Relaxed structures from a DFT study of V at the Σ3 (112)[1-10] symmetric tilt grain boundary in bcc Mo

They can include metastable forms and reference structures, such as a clean host or a free molecule. Learned potentials proposed many of the starting structures, and made any amorphous part.

A periodic cell (Mo119V), relaxed in r2SCAN with the first 18 atoms held:
120
Lattice="8.9117 0 0 4.4559 8.186 0 0 0 25.8702" pbc="T T T"
Mo 2.228 0.467 0
Mo 6.684 0.467 0
Mo 2.228 3.196 0
Mo 6.684 3.196 0
Mo 6.684 5.924 0
Mo 11.14 5.924 0
Mo 4.456 2.271 1.358
Mo 8.912 2.271 1.358
Mo 4.456 5 1.358
Mo 8.912 5 1.358
Mo 4.456 7.728 1.358
Mo 8.912 7.728 1.358
Mo 4.456 2.271 24.513
Mo 8.912 2.271 24.513
Mo 4.456 5 24.513
Mo 8.912 5 24.513
Mo 4.456 7.728 24.513
Mo 8.912 7.728 24.513
Mo 2.227 1.371 2.614
Mo 6.683 1.371 2.614
Mo 6.683 4.1 2.614
Mo 11.139 4.1 2.614
Mo 6.683 6.828 2.613
Mo 11.139 6.829 2.614
Mo 4.453 0.446 3.9
Mo 8.91 0.446 3.9
Mo 4.453 3.175 3.899
Mo 8.91 3.175 3.899
Mo 4.453 5.904 3.9
Mo 8.909 5.904 3.9
Mo 2.224 2.269 5.181
Mo 6.68 2.269 5.183
Mo 6.68 4.997 5.182
Mo 11.136 4.997 5.182
Mo 6.68 7.728 5.184
Mo 11.136 7.726 5.181
Mo 4.453 1.362 6.473
Mo 8.907 1.362 6.472
Mo 4.452 4.091 6.471
Mo 8.909 4.091 6.471
Mo 4.453 6.82 6.472
Mo 8.908 6.82 6.472
Mo 2.225 0.461 7.773
Mo 6.681 0.454 7.762
Mo 2.225 3.177 7.77
Mo 6.681 3.182 7.765
Mo 6.681 5.912 7.763
Mo 11.137 5.913 7.762
Mo 4.442 2.273 9.042
Mo 8.916 2.273 9.042
Mo 4.452 5.004 9.041
Mo 8.906 5.004 9.041
Mo 4.461 7.741 9.045
Mo 8.898 7.74 9.045
V 2.221 1.344 10.313
Mo 6.677 1.349 10.324
Mo 2.221 4.063 10.322
Mo 6.677 4.081 10.325
Mo 6.677 6.82 10.321
Mo 11.133 6.803 10.322
Mo 4.434 0.454 11.565
Mo 8.917 0.454 11.564
Mo 4.437 3.167 11.569
Mo 8.915 3.168 11.569
Mo 4.447 5.907 11.574
Mo 8.905 5.907 11.575
Mo 2.218 2.254 12.915
Mo 6.674 2.26 12.93
Mo 6.673 4.989 12.929
Mo 11.13 4.987 12.93
Mo 6.674 7.728 12.918
Mo 11.13 7.72 12.926
Mo 4.447 0.463 14.285
Mo 8.902 0.463 14.285
Mo 4.448 3.19 14.289
Mo 8.9 3.191 14.288
Mo 4.447 5.918 14.288
Mo 8.901 5.918 14.288
Mo 2.22 1.359 15.54
Mo 6.676 1.359 15.539
Mo 6.676 4.088 15.541
Mo 11.131 4.086 15.538
Mo 6.675 6.818 15.54
Mo 11.131 6.817 15.538
Mo 4.45 2.285 16.826
Mo 8.906 2.285 16.826
Mo 4.449 5.014 16.828
Mo 8.906 5.014 16.828
Mo 4.449 7.743 16.826
Mo 8.906 7.743 16.826
Mo 2.223 0.46 18.107
Mo 6.679 0.459 18.107
Mo 2.223 3.188 18.107
Mo 6.678 3.188 18.108
Mo 6.679 5.917 18.108
Mo 11.134 5.917 18.106
Mo 4.451 1.366 19.399
Mo 8.907 1.366 19.399
Mo 4.451 4.095 19.399
Mo 8.907 4.095 19.399
Mo 4.451 6.824 19.4
Mo 8.907 6.824 19.399
Mo 2.224 2.273 20.69
Mo 6.679 2.273 20.691
Mo 6.679 5.001 20.69
Mo 11.135 5.001 20.69
Mo 6.679 7.73 20.69
Mo 11.135 7.73 20.69
Mo 4.453 0.448 21.971
Mo 8.908 0.448 21.971
Mo 4.453 3.177 21.971
Mo 8.908 3.177 21.971
Mo 4.452 5.905 21.971
Mo 8.909 5.906 21.971
Mo 2.227 1.372 23.258
Mo 6.683 1.372 23.258
Mo 6.683 4.1 23.258
Mo 11.139 4.1 23.258
Mo 6.683 6.829 23.258
Mo 11.139 6.829 23.258

A periodic cell (Mo119V), relaxed in r2SCAN with the first 18 atoms held:
120
Lattice="8.9117 0 0 4.4559 8.186 0 0 0 25.8702" pbc="T T T"
Mo 2.228 0.467 0
Mo 6.684 0.467 0
Mo 2.228 3.196 0
Mo 6.684 3.196 0
Mo 6.684 5.924 0
Mo 11.14 5.924 0
Mo 4.456 2.271 1.358
Mo 8.912 2.271 1.358
Mo 4.456 5 1.358
Mo 8.912 5 1.358
Mo 4.456 7.728 1.358
Mo 8.912 7.728 1.358
Mo 4.456 2.271 24.513
Mo 8.912 2.271 24.513
Mo 4.456 5 24.513
Mo 8.912 5 24.513
Mo 4.456 7.728 24.513
Mo 8.912 7.728 24.513
Mo 2.227 1.373 2.614
Mo 6.683 1.373 2.614
Mo 6.683 4.102 2.613
Mo 11.139 4.102 2.613
Mo 6.683 6.83 2.614
Mo 11.139 6.831 2.614
Mo 4.453 0.45 3.901
Mo 8.909 0.45 3.901
Mo 4.454 3.178 3.901
Mo 8.909 3.179 3.9
Mo 4.454 5.906 3.9
Mo 8.909 5.907 3.9
Mo 2.224 2.273 5.182
Mo 6.68 2.273 5.182
Mo 6.68 5.003 5.183
Mo 11.136 5.003 5.183
Mo 6.68 7.73 5.183
Mo 11.136 7.73 5.183
Mo 4.452 1.368 6.474
Mo 8.908 1.369 6.471
Mo 4.452 4.097 6.475
Mo 8.908 4.097 6.472
Mo 4.452 6.829 6.477
Mo 8.908 6.826 6.473
Mo 2.226 0.463 7.765
Mo 6.679 0.463 7.765
Mo 2.224 3.191 7.764
Mo 6.681 3.191 7.764
Mo 6.681 5.92 7.764
Mo 11.136 5.92 7.765
Mo 4.451 2.285 9.049
Mo 4.451 5.015 9.046
Mo 8.907 5.014 9.045
Mo 8.907 7.741 9.046
Mo 8.907 2.281 9.051
Mo 4.451 7.747 9.053
Mo 2.21 1.355 10.333
Mo 6.688 1.355 10.333
Mo 6.676 4.089 10.33
Mo 11.134 4.089 10.33
Mo 6.67 6.823 10.333
Mo 11.14 6.823 10.333
V 8.904 0.47 11.54
Mo 4.448 0.46 11.58
Mo 4.448 3.199 11.578
Mo 8.904 3.172 11.58
Mo 4.448 5.947 11.581
Mo 8.904 5.912 11.579
Mo 2.21 2.251 12.928
Mo 6.681 2.251 12.928
Mo 6.672 4.989 12.937
Mo 11.131 4.988 12.937
Mo 6.661 7.723 12.927
Mo 11.142 7.724 12.927
Mo 8.902 0.44 14.248
Mo 4.446 0.446 14.288
Mo 4.446 3.169 14.291
Mo 8.902 3.183 14.29
Mo 4.446 5.897 14.293
Mo 8.902 5.912 14.288
Mo 2.215 1.347 15.539
Mo 6.68 1.347 15.54
Mo 2.218 4.077 15.542
Mo 6.676 4.077 15.542
Mo 6.674 6.806 15.543
Mo 11.132 6.806 15.543
Mo 4.45 2.272 16.826
Mo 8.906 2.271 16.82
Mo 4.45 5.002 16.829
Mo 8.905 5.005 16.829
Mo 4.45 7.732 16.818
Mo 8.906 7.733 16.828
Mo 2.222 0.452 18.107
Mo 6.679 0.452 18.107
Mo 2.222 3.18 18.108
Mo 6.679 3.18 18.108
Mo 6.677 5.91 18.107
Mo 11.136 5.91 18.107
Mo 4.451 1.36 19.399
Mo 8.907 1.358 19.398
Mo 4.451 4.088 19.399
Mo 8.907 4.087 19.397
Mo 4.451 6.818 19.398
Mo 8.907 6.818 19.4
Mo 2.223 2.267 20.691
Mo 6.68 2.268 20.691
Mo 6.679 4.996 20.691
Mo 11.135 4.996 20.691
Mo 6.679 7.725 20.69
Mo 11.135 7.725 20.69
Mo 4.453 0.445 21.971
Mo 8.908 0.445 21.971
Mo 4.452 3.173 21.971
Mo 8.909 3.173 21.971
Mo 4.452 5.902 21.971
Mo 8.908 5.901 21.971
Mo 2.227 1.369 23.257
Mo 6.683 1.37 23.257
Mo 6.683 4.098 23.257
Mo 11.138 4.098 23.257
Mo 6.683 6.827 23.258
Mo 11.139 6.827 23.258

A periodic cell (Mo119V), relaxed in r2SCAN with the first 18 atoms held:
120
Lattice="8.9117 0 0 4.4559 8.186 0 0 0 25.8702" pbc="T T T"
Mo 2.228 0.467 0
Mo 6.684 0.467 0
Mo 2.228 3.196 0
Mo 6.684 3.196 0
Mo 6.684 5.924 0
Mo 11.14 5.924 0
Mo 4.456 2.271 1.358
Mo 8.912 2.271 1.358
Mo 4.456 5 1.358
Mo 8.912 5 1.358
Mo 4.456 7.728 1.358
Mo 8.912 7.728 1.358
Mo 4.456 2.271 24.513
Mo 8.912 2.271 24.513
Mo 4.456 5 24.513
Mo 8.912 5 24.513
Mo 4.456 7.728 24.513
Mo 8.912 7.728 24.513
Mo 2.227 1.372 2.614
Mo 6.683 1.372 2.614
Mo 6.683 4.101 2.614
Mo 11.139 4.1 2.614
Mo 6.683 6.83 2.614
Mo 11.139 6.83 2.614
Mo 4.453 0.448 3.9
Mo 8.909 0.448 3.9
Mo 4.453 3.177 3.9
Mo 8.909 3.177 3.9
Mo 4.453 5.905 3.9
Mo 8.909 5.905 3.9
Mo 2.224 2.271 5.183
Mo 6.68 2.271 5.183
Mo 6.68 5 5.182
Mo 11.136 5 5.182
Mo 6.68 7.728 5.182
Mo 11.136 7.728 5.182
Mo 4.452 1.366 6.474
Mo 8.908 1.366 6.474
Mo 4.452 4.094 6.473
Mo 8.908 4.094 6.473
Mo 4.453 6.824 6.473
Mo 8.907 6.824 6.473
Mo 2.225 0.463 7.769
Mo 6.68 0.46 7.764
Mo 2.224 3.189 7.764
Mo 6.68 3.189 7.766
Mo 6.681 5.917 7.766
Mo 11.136 5.917 7.765
Mo 4.451 2.283 9.046
Mo 8.906 2.283 9.046
Mo 4.45 5.012 9.045
Mo 8.908 5.012 9.045
Mo 4.451 7.74 9.046
Mo 8.906 7.74 9.046
Mo 2.221 1.362 10.344
Mo 6.677 1.356 10.332
Mo 2.221 4.078 10.337
Mo 6.677 4.083 10.335
Mo 6.677 6.814 10.329
Mo 11.133 6.815 10.332
Mo 4.439 0.464 11.586
Mo 8.911 0.465 11.587
Mo 4.437 3.181 11.587
Mo 8.914 3.181 11.588
Mo 4.448 5.913 11.582
Mo 8.903 5.913 11.582
V 2.217 2.268 12.938
Mo 6.673 2.253 12.938
Mo 6.674 4.995 12.938
Mo 11.129 4.96 12.938
Mo 6.674 7.735 12.938
Mo 11.13 7.709 12.938
Mo 4.438 0.458 14.286
Mo 8.91 0.458 14.285
Mo 4.435 3.174 14.284
Mo 8.913 3.174 14.284
Mo 4.446 5.907 14.29
Mo 8.902 5.907 14.29
Mo 2.219 1.358 15.529
Mo 6.675 1.353 15.541
Mo 2.219 4.074 15.536
Mo 6.676 4.079 15.538
Mo 6.675 6.81 15.544
Mo 11.131 6.811 15.541
Mo 4.45 2.279 16.827
Mo 8.905 2.279 16.827
Mo 4.449 5.008 16.827
Mo 8.906 5.008 16.827
Mo 4.45 7.736 16.827
Mo 8.905 7.736 16.827
Mo 2.223 0.459 18.104
Mo 6.679 0.456 18.107
Mo 2.223 3.185 18.108
Mo 6.678 3.184 18.106
Mo 6.679 5.912 18.106
Mo 11.134 5.912 18.106
Mo 4.451 1.363 19.398
Mo 8.907 1.363 19.398
Mo 4.451 4.091 19.399
Mo 8.907 4.091 19.399
Mo 4.452 6.821 19.399
Mo 8.906 6.821 19.398
Mo 2.224 2.27 20.689
Mo 6.68 2.27 20.69
Mo 6.68 4.999 20.69
Mo 11.136 5 20.69
Mo 6.68 7.727 20.691
Mo 11.135 7.727 20.69
Mo 4.453 0.446 21.971
Mo 8.909 0.446 21.971
Mo 4.452 3.175 21.971
Mo 8.909 3.175 21.971
Mo 4.453 5.903 21.971
Mo 8.908 5.903 21.971
Mo 2.227 1.371 23.258
Mo 6.683 1.37 23.257
Mo 6.683 4.099 23.258
Mo 11.138 4.099 23.257
Mo 6.683 6.828 23.258
Mo 11.139 6.828 23.258

A slab (Mo119V), relaxed in r2SCAN with the first 18 atoms held:
120
Lattice="8.9117 0 0 4.4559 8.186 0 0 0 37.14" pbc="T T F"
Mo 4.454 2.361 16.59
Mo 8.91 2.361 16.59
Mo 4.454 5.09 16.59
Mo 8.91 5.09 16.59
Mo 4.454 7.818 16.59
Mo 8.91 7.818 16.59
Mo 2.226 0.507 17.919
Mo 6.682 0.507 17.919
Mo 2.226 3.236 17.919
Mo 6.682 3.236 17.919
Mo 6.682 5.965 17.919
Mo 11.138 5.965 17.919
Mo 4.454 2.205 19.281
Mo 8.91 2.205 19.281
Mo 4.454 4.934 19.281
Mo 8.91 4.934 19.281
Mo 4.454 7.663 19.281
Mo 8.91 7.663 19.281
Mo 4.452 0.482 6.511
Mo 8.908 0.482 6.511
Mo 4.452 3.21 6.511
Mo 8.908 3.21 6.511
Mo 4.452 5.939 6.511
Mo 8.908 5.939 6.511
Mo 2.224 1.406 7.586
Mo 6.68 1.406 7.586
Mo 6.68 4.135 7.586
Mo 11.136 4.135 7.586
Mo 6.68 6.864 7.586
Mo 11.136 6.864 7.586
Mo 4.454 2.392 8.879
Mo 8.91 2.392 8.879
Mo 4.454 5.12 8.879
Mo 8.91 5.12 8.879
Mo 4.454 7.849 8.879
Mo 8.91 7.849 8.879
Mo 2.226 0.546 10.158
Mo 6.682 0.546 10.158
Mo 2.226 3.275 10.158
Mo 6.682 3.275 10.158
Mo 6.682 6.003 10.158
Mo 11.138 6.003 10.158
Mo 4.454 1.45 11.486
Mo 8.91 1.45 11.486
Mo 4.454 4.179 11.486
Mo 8.91 4.179 11.486
Mo 4.454 6.907 11.486
Mo 8.91 6.907 11.486
Mo 2.226 2.341 12.752
Mo 6.682 2.341 12.752
Mo 6.682 5.07 12.752
Mo 11.138 5.07 12.752
Mo 6.682 7.798 12.752
Mo 11.138 7.798 12.752
Mo 4.454 0.536 14.034
Mo 8.91 0.536 14.034
Mo 4.454 3.264 14.035
Mo 8.91 3.264 14.035
Mo 4.454 5.993 14.034
Mo 8.91 5.993 14.034
Mo 2.226 1.451 15.311
Mo 6.682 1.451 15.311
Mo 6.682 4.18 15.311
Mo 11.138 4.179 15.311
Mo 6.682 6.908 15.311
Mo 11.138 6.908 15.311
Mo 2.226 1.326 20.534
Mo 6.682 1.326 20.534
Mo 2.226 4.054 20.534
Mo 6.682 4.055 20.534
Mo 6.682 6.783 20.535
Mo 11.138 6.783 20.534
Mo 4.455 0.399 21.833
Mo 8.911 0.399 21.833
Mo 4.454 3.127 21.832
Mo 8.911 3.127 21.832
Mo 4.454 5.857 21.832
Mo 8.911 5.857 21.832
Mo 2.228 2.227 23.105
Mo 6.683 2.228 23.105
Mo 6.684 4.955 23.105
Mo 11.139 4.955 23.106
Mo 6.684 7.685 23.105
Mo 11.139 7.685 23.103
Mo 4.455 1.305 24.398
Mo 8.913 1.305 24.398
Mo 4.455 4.034 24.395
Mo 8.913 4.034 24.394
Mo 4.458 6.763 24.397
Mo 8.91 6.763 24.397
Mo 2.228 0.418 25.677
Mo 6.684 0.406 25.657
Mo 2.228 3.131 25.67
Mo 6.684 3.135 25.662
Mo 6.684 5.866 25.659
Mo 11.14 5.869 25.657
Mo 4.45 2.232 26.984
Mo 8.918 2.232 26.984
Mo 4.456 4.963 26.982
Mo 8.912 4.963 26.982
Mo 4.466 7.699 26.986
Mo 8.902 7.699 26.986
Mo 6.685 1.349 28.255
V 2.228 1.359 28.267
Mo 2.229 4.062 28.253
Mo 6.685 4.085 28.259
Mo 6.685 6.821 28.254
Mo 11.14 6.802 28.258
Mo 4.443 0.375 29.533
Mo 8.925 0.375 29.534
Mo 4.45 3.088 29.531
Mo 8.919 3.088 29.53
Mo 4.453 5.822 29.546
Mo 8.915 5.822 29.546
Mo 2.229 2.151 30.586
Mo 6.685 2.16 30.618
Mo 6.685 4.895 30.618
Mo 11.141 4.894 30.622
Mo 6.684 7.646 30.607
Mo 11.141 7.626 30.618

A slab (Mo119V), relaxed in r2SCAN with the first 18 atoms held:
120
Lattice="8.9117 0 0 4.4559 8.186 0 0 0 37.14" pbc="T T F"
Mo 4.454 2.361 16.59
Mo 8.91 2.361 16.59
Mo 4.454 5.09 16.59
Mo 8.91 5.09 16.59
Mo 4.454 7.818 16.59
Mo 8.91 7.818 16.59
Mo 2.226 0.507 17.919
Mo 6.682 0.507 17.919
Mo 2.226 3.236 17.919
Mo 6.682 3.236 17.919
Mo 6.682 5.965 17.919
Mo 11.138 5.965 17.919
Mo 4.454 2.205 19.281
Mo 8.91 2.205 19.281
Mo 4.454 4.934 19.281
Mo 8.91 4.934 19.281
Mo 4.454 7.663 19.281
Mo 8.91 7.663 19.281
Mo 4.48 0.49 6.527
Mo 8.883 0.489 6.526
Mo 4.482 3.186 6.523
Mo 8.88 3.186 6.523
Mo 4.451 5.946 6.521
Mo 8.912 5.946 6.522
Mo 2.225 1.403 7.581
V 6.681 1.402 7.645
Mo 6.681 4.128 7.598
Mo 11.137 4.129 7.587
Mo 6.681 6.866 7.586
Mo 11.137 6.885 7.602
Mo 4.472 2.382 8.88
Mo 8.893 2.382 8.88
Mo 4.454 5.118 8.878
Mo 8.911 5.118 8.878
Mo 4.445 7.853 8.882
Mo 8.919 7.854 8.882
Mo 2.227 0.548 10.153
Mo 6.683 0.547 10.165
Mo 2.227 3.274 10.15
Mo 6.682 3.272 10.164
Mo 6.683 6.005 10.158
Mo 11.138 6 10.159
Mo 4.452 1.451 11.487
Mo 8.913 1.451 11.487
Mo 4.455 4.179 11.485
Mo 8.91 4.179 11.485
Mo 4.457 6.906 11.485
Mo 8.908 6.907 11.486
Mo 11.138 5.071 12.75
Mo 11.138 7.801 12.746
Mo 2.226 2.342 12.75
Mo 6.682 2.344 12.755
Mo 6.682 5.071 12.754
Mo 6.682 7.799 12.752
Mo 4.455 0.536 14.034
Mo 8.91 0.536 14.034
Mo 4.454 3.265 14.034
Mo 8.911 3.265 14.034
Mo 4.454 5.994 14.033
Mo 8.911 5.994 14.033
Mo 2.227 1.452 15.311
Mo 6.682 1.451 15.31
Mo 6.682 4.181 15.311
Mo 11.138 4.18 15.31
Mo 6.682 6.909 15.311
Mo 11.138 6.908 15.312
Mo 2.227 1.325 20.534
Mo 6.682 1.325 20.534
Mo 2.227 4.054 20.534
Mo 6.682 4.054 20.534
Mo 6.682 6.783 20.534
Mo 11.138 6.783 20.534
Mo 4.455 0.398 21.832
Mo 8.911 0.398 21.832
Mo 4.455 3.126 21.832
Mo 8.911 3.126 21.832
Mo 4.455 5.855 21.832
Mo 8.911 5.855 21.832
Mo 2.228 2.227 23.103
Mo 6.683 2.226 23.104
Mo 6.683 4.955 23.103
Mo 11.139 4.955 23.103
Mo 6.683 7.684 23.104
Mo 11.139 7.684 23.104
Mo 4.456 1.303 24.398
Mo 8.912 1.303 24.398
Mo 4.456 4.032 24.397
Mo 8.912 4.032 24.397
Mo 4.456 6.76 24.398
Mo 8.912 6.76 24.398
Mo 2.228 0.408 25.661
Mo 6.684 0.408 25.661
Mo 2.228 3.136 25.661
Mo 6.684 3.136 25.661
Mo 6.684 5.865 25.661
Mo 11.14 5.865 25.661
Mo 4.456 2.234 26.988
Mo 8.911 2.234 26.988
Mo 4.456 4.963 26.988
Mo 8.912 4.963 26.988
Mo 4.456 7.692 26.988
Mo 8.912 7.692 26.988
Mo 2.228 1.351 28.266
Mo 6.684 1.351 28.266
Mo 2.228 4.08 28.266
Mo 6.684 4.08 28.266
Mo 6.684 6.808 28.266
Mo 11.14 6.808 28.266
Mo 4.455 0.367 29.558
Mo 8.911 0.367 29.558
Mo 4.455 3.096 29.558
Mo 8.911 3.096 29.558
Mo 4.455 5.824 29.558
Mo 8.911 5.824 29.558
Mo 2.228 2.172 30.636
Mo 6.684 2.172 30.636
Mo 6.684 4.901 30.636
Mo 11.14 4.9 30.636
Mo 6.684 7.629 30.636
Mo 11.14 7.629 30.636

A slab (Mo119V, net moment 1 μB), relaxed in r2SCAN with the first 18 atoms held:
120
Lattice="8.9117 0 0 4.4559 8.186 0 0 0 37.14" pbc="T T F"
Mo 4.454 2.361 16.59
Mo 8.91 2.361 16.59
Mo 4.454 5.09 16.59
Mo 8.91 5.09 16.59
Mo 4.454 7.818 16.59
Mo 8.91 7.818 16.59
Mo 2.226 0.507 17.919
Mo 6.682 0.507 17.919
Mo 2.226 3.236 17.919
Mo 6.682 3.236 17.919
Mo 6.682 5.965 17.919
Mo 11.138 5.965 17.919
Mo 4.454 2.205 19.281
Mo 8.91 2.205 19.281
Mo 4.454 4.934 19.281
Mo 8.91 4.934 19.281
Mo 4.454 7.663 19.281
Mo 8.91 7.663 19.281
Mo 4.452 0.482 6.511
Mo 8.908 0.482 6.511
Mo 4.452 3.211 6.511
Mo 8.908 3.211 6.511
Mo 4.452 5.94 6.511
Mo 8.908 5.94 6.511
Mo 2.224 1.407 7.586
Mo 6.68 1.407 7.586
Mo 6.68 4.136 7.586
Mo 11.136 4.136 7.586
Mo 6.68 6.864 7.586
Mo 11.136 6.864 7.586
Mo 4.454 2.392 8.879
Mo 8.91 2.392 8.879
Mo 4.454 5.121 8.879
Mo 8.91 5.121 8.879
Mo 4.454 7.85 8.879
Mo 8.91 7.85 8.879
Mo 2.226 0.547 10.158
Mo 6.682 0.547 10.158
Mo 2.226 3.275 10.158
Mo 6.682 3.275 10.158
Mo 6.682 6.004 10.158
Mo 11.138 6.004 10.158
Mo 4.454 1.45 11.486
Mo 8.91 1.45 11.486
Mo 4.454 4.179 11.486
Mo 8.91 4.179 11.486
Mo 4.454 6.908 11.486
Mo 8.91 6.908 11.486
Mo 2.226 2.341 12.752
Mo 6.682 2.341 12.752
Mo 6.682 5.07 12.752
Mo 11.138 5.07 12.752
Mo 6.682 7.799 12.752
Mo 11.138 7.799 12.752
Mo 4.454 0.536 14.034
Mo 8.91 0.536 14.034
Mo 4.454 3.265 14.035
Mo 8.91 3.265 14.035
Mo 4.454 5.993 14.034
Mo 8.91 5.993 14.035
Mo 2.226 1.451 15.311
Mo 6.682 1.451 15.311
Mo 6.682 4.18 15.311
Mo 11.138 4.18 15.311
Mo 6.682 6.909 15.311
Mo 11.138 6.908 15.311
Mo 2.226 1.326 20.533
Mo 6.682 1.326 20.534
Mo 2.226 4.054 20.534
Mo 6.682 4.055 20.533
Mo 6.682 6.784 20.535
Mo 11.138 6.784 20.533
Mo 4.455 0.4 21.832
Mo 8.911 0.4 21.832
Mo 4.455 3.128 21.832
Mo 8.911 3.128 21.832
Mo 4.454 5.856 21.831
Mo 8.911 5.856 21.831
Mo 2.228 2.227 23.107
Mo 6.683 2.229 23.104
Mo 6.683 4.957 23.104
Mo 11.139 4.959 23.103
Mo 6.683 7.684 23.102
Mo 11.139 7.685 23.103
Mo 4.455 1.306 24.399
Mo 8.912 1.306 24.399
Mo 4.456 4.034 24.397
Mo 8.912 4.035 24.397
Mo 4.458 6.766 24.397
Mo 8.91 6.766 24.397
Mo 2.228 0.415 25.672
Mo 6.684 0.41 25.658
Mo 2.228 3.142 25.658
Mo 6.684 3.137 25.663
Mo 6.684 5.867 25.665
Mo 11.14 5.866 25.661
Mo 4.459 2.238 26.985
Mo 8.909 2.238 26.985
Mo 4.454 4.967 26.983
Mo 8.913 4.967 26.983
Mo 4.453 7.691 26.987
Mo 8.914 7.691 26.987
Mo 2.228 1.348 28.252
Mo 6.684 1.346 28.265
Mo 2.228 4.073 28.271
Mo 6.684 4.08 28.271
Mo 6.684 6.801 28.27
Mo 11.14 6.814 28.265
Mo 4.458 3.1 29.544
Mo 8.909 3.101 29.544
Mo 4.434 0.377 29.556
Mo 8.933 0.377 29.556
Mo 4.447 5.828 29.555
Mo 8.92 5.828 29.555
V 2.228 2.172 30.591
Mo 6.685 2.155 30.632
Mo 6.684 4.899 30.632
Mo 11.14 4.903 30.626
Mo 6.684 7.626 30.632
Mo 11.14 7.644 30.632
